Computed values

compound  space group  case  functional  remark  result
clean (110) surface of InP  -  reaction Si (adatom) + In (top layer) → Si (top layer) + In (adatom) (an adatom's exchange into the top layer), periodic surface cell, 1.47 nm²  transition-state theory on HSE06-D3(BJ)//r2SCAN+rVV10  not checked against measurements  common logarithm of the reaction rate constant over the barrier (s⁻¹) at T = 400 °C 8.7; common logarithm of the reaction rate constant over the barrier (s⁻¹) at T = 550 °C 9.4; common logarithm of the reaction rate constant over the barrier (s⁻¹) at T = 700 °C 9.9
rock-salt MgO supercell with 2 of its 16 Mg atoms replaced by Ca  -  one quasi-random cell, stress-free, space group Fmmm, pseudocubic axes a ≤ b ≤ c, single domain at 0 K and fixed strain  GGA-PBEsol  the same calculation in r2SCAN+rVV10 missed its lab check; r2SCAN+rVV10 misses the rise in permittivity seen in real (Be,Mg)O films  Tr(ε_static)/3 12.1; static dielectric tensor component εaa 12.1; static κ along the b axis 12.1; static permittivity parallel to the c axis 12.2
amorphous In-Zn-O with In:Zn = 1:3  -  In atom (bonded to 5 O; 3.81 Å from the defect) at interstitial H (charge +1; as a hydroxyl; nearest metals Zn at 2.5 Å, In at 2.6 Å, Zn at 2.6 Å, Zn at 2.6 Å and Zn at 2.6 Å)  HSE06 on r2SCAN geometries  such values missed their lab check, which had only other elements; a learned potential made the glass  C_Q (e²qQ/h) of ¹¹⁵In 130 MHz
amorphous SiO2 with 4.1 OH per 100 Å² of surface  -  reaction O-[C3H9Si]* + MoO2Cl2 → O-MoOCl2(O[C3H9Si])* at a full inhibitor layer of (dimethylamino)trimethylsilane (bound by SiMe3(NMe2) + H* → SiC3H9* + C2H7N; 2.8 per nm²), surface cell area 1.45 nm², p = 10 Pa  transition-state theory on rev-vdW-DF2//r2SCAN+rVV10  not checked against measurements; an unconfirmed saddle; one patch of a glass that a learned potential made; the slab has a lower form; with estimated vibrations  log10(k/s⁻¹) from the adsorbed state at 400 °C 0.7
IGZO  R3m  Li interstitial (Li_i), modeled as ordered, 1 x 10^20 defects per cm^3 of charge +1, ignoring phonon scattering by free carriers, mean over all directions  PBEsol (partly with r2SCAN force constants) + T-matrix and Boltzmann transport  the same calculation in r2SCAN missed its lab check on dopants that give free carriers; the defect's scattering is probably a little low; the real, disordered material conducts heat much less well  phonon thermal conductivity at 300 K including only the defect's force-constant perturbation and not its mass 20.6 W/(m K)
m-hafnium dioxide  -  Zr-vacancy pair (Zr_Hf–V_O), O site (4 × Hf, 2.14–2.25 Å), q = 0  r²SCAN  the vacancy's electrons may be shared out unevenly  atoms-in-molecules (AIM) charge of one hafnium atom 3.8 Å from the defect's center 2.65 e; atoms-in-molecules (AIM) charge of one oxygen atom 3.8 Å from the defect's center -1.30 e; atoms-in-molecules (AIM) charge of one oxygen atom 4.6 Å from the defect's center -1.29 e
adsorbate layer of NO on RuAl(100) with Al termination  -  cell cross-section 1.07 nm^2  rev-vdW-DF2  not checked against measurements; at best metastable in rev-vdW-DF2  adsorption energy per adsorbate averaged over the adlayer, 3.7 per square nanometre, negative if bound -3.21 eV; adsorption energy per adsorbate averaged over the adlayer, 7.4 per square nanometre, negative if bound -3.04 eV; adsorption energy per adsorbate averaged over the adlayer, 8.4 per square nanometre, negative if bound -3.00 eV
gaseous CaS  -  name: calcium monosulfide  ωB97X-D3(BJ)  -  zero-point energy 0.032 eV; harmonic frequency 520 cm-1
adsorbed CH3C(CH2)CH3 on Mo(110)  -  -  r2SCAN+rVV10//rev-vdW-DF2  the same calculation in rev-vdW-DF2 missed its lab check on binding energies  adsorption free energy in the harmonic approximation at 200 °C and 10 Pa -0.55 eV; adsorption free energy in the harmonic approximation at 300 °C and 10 Pa -0.28 eV; adsorption free energy in the harmonic approximation at 400 °C and 10 Pa 0.00 eV
SiON wet-etch step in which HF and H3O⁺ jointly cleave the Si-N bond of the model cluster Si(NHSiH3)(OSiH3)(OH)-NHSiH3 in water  -  3 extra explicit H2O, [preassociated etchant] = 1 M, associative mechanism  r2SCAN-D4/SMD//B3LYP-D4  this method missed its lab check  ΔG of the product complex vs. separated reactants (25 °C) -69.0 kJ mol⁻¹
wz-GaN with a cation-site Gd concentration of 16.7%  -  (0001)-oriented film at +3% biaxial strain, single Ga40Gd8N48 special quasirandom structure  r²SCAN  not checked against measurements  lattice constant a 3.397 Å; c-axis length 5.163 Å
the gas-phase dissociative ionization e⁻ + MgCl(SH) → MgCl⁺ + SH + 2 e⁻  -  -  B2GP-PLYP-D3(BJ)//ωB97X-D3(BJ)  not checked against measurements  thermochemical threshold at 0 K 11.21 eV
AlN  P63mc  wurtzite structure, in shear on (10-10) along [-12-10], other stresses relaxed  r²SCAN  not checked against measurements  γ_eng at τ_peak 22.8 %
zinc-blende CdS  F-43m  Cl on S's site, in the growth that favours it most, with chemical potentials relative to the elements of -2.06 eV for Cl and -1.61 eV for S  r2SCAN with HSE06 band edges  not checked against measurements  formation energy in the +1 charge state with the Fermi level at the valence band maximum -1.46 eV; formation energy (EF = Eg/2) -0.41 eV
one Ni atom on free-standing monolayer 1H-MoSe2 with a vacancy of one Mo and all its six Se neighbours  -  -  r2SCAN+rVV10  not checked against measurements; the empty opening is metastable; the atom falls into the opening, which then holds it; leaving the opening costs more  barrier to cross the sheet from its landing position 0.00 eV
scandium(III) iodide  R-3  -  r2SCAN+rVV10//rev-vdW-DF2  not checked against measurements; counts from a magnetic state of an element, which rev-vdW-DF2 finds nonmagnetic  Gibbs free energy of formation at 200 °C from solid Sc and I2 gas at 1 bar (harmonic approximation) -1.441 eV/atom; Gibbs free energy of formation at 300 °C from solid Sc and I2 gas at 1 bar (harmonic approximation) -1.383 eV/atom; Gibbs free energy of formation at 400 °C from solid Sc and I2 gas at 1 bar (harmonic approximation) -1.326 eV/atom
SiI4 adsorbed on hydroxylated anatase TiO2(001) with 4.7 × 10¹⁴ terminal OH per cm²  -  molecularly adsorbed at 0.78 per nm²  r2SCAN+rVV10  the real surface's reconstruction is left out  minimum H-bond length, surface O-H···I (H···acceptor distance) 2.61 Å; largest I-Si bond length change, adsorbed minus free molecule 0.023 Å
N-for-O substitution in amorphous In-Ga oxide with 1 In to every 1 Ga  -  4-fold O site, pre-defect distances 1.98/2.04 Å to Ga and 2.16/2.54 Å to In  r²SCAN  a learned potential made the glass; not checked against measurements, and a related check on crystals missed; the RPA puts such levels lower in energy; one site in one model  transition level ε(-/+) measured down from the CBM 0.63 eV
amorphous In-Ga-Zn oxide (In:Ga:Zn = 2:1:3)  -  Zn atom (bonded to 3 O; 3.29 Å from the defect) at interstitial H (charge -1; as H on metal; nearest metals In at 1.8 Å, In at 2.5 Å, In at 2.9 Å, In at 3.2 Å and Zn at 3.3 Å)  LAK on r2SCAN geometries  such values missed their lab check; a learned potential made the glass; usually not the lowest form at this charge  ⁶⁷Zn quadrupole coupling constant (C_Q) 49.7 MHz
bare Co(0001)  -  Si atom (in C2H6Si; bonded to 2 C, and to 3 Co of the surface) of reacted SiMe3Cl (split into C2H6Si (on Co), CH3 (on Co) and Cl (on Co)), coverage 1.19 per nm²  r2SCAN ΔSCF on r2SCAN+rVV10 geometries  not checked against measurements; other products may be lower  Si 2p3/2 XPS chemical shift vs. Si bonded to 3 C and Cl in TMCS vapor with the work function of the adsorbate-free surface added -2.74 eV; initial-state part of the Si 2p3/2 shift (relative to Si bonded to 3 C and Cl in gaseous SiMe3Cl, after adding the adsorbate-free surface's work function) 0.71 eV; final-state (screening) part of the Si 2p3/2 shift (relative to Si bonded to 3 C and Cl in gaseous SiMe3Cl, after adding the adsorbate-free surface's work function) -3.45 eV
W_4 cluster supported on a WS2 monolayer  -  no chemical reaction with the support  HSE06+D3(BJ)//r2SCAN+rVV10  the same calculation in r2SCAN+rVV10 missed its lab check; rests on an intact structure that is metastable against reacting with the surface  energy of the heaped or upright form less the flat-lying form -1.00 eV
individual Ir atom on the (110) surface of Cu  -  -  r2SCAN+rVV10  this method missed its lab check on metal adatoms; one such structure, met by chance  adsorption energy from the free atom, once it has entered or rearranged the surface -6.230 eV
gaseous ZrEt4  -  name: tetraethylzirconium  ωB97M-V//ωB97X-D3(BJ)  -  carbon 2p content of the orbital vacated by vertical electron removal 63 %; zirconium 4d content of the orbital vacated by vertical electron removal 19 %; hydrogen 1s content of the orbital vacated by vertical electron removal 10 %; root-mean-square orbital radius r_rms of the electron removed by vertical ionization 1.6 Å
Ru(acac)3 adsorbed on 4H-SiC(0001), with one OH on each top Si atom  -  molecularly adsorbed at 0.56 per nm²  r2SCAN+rVV10  not checked against measurements; an idealized termination  adsorbate binding energy Eb (more negative = stronger binding) -0.72 eV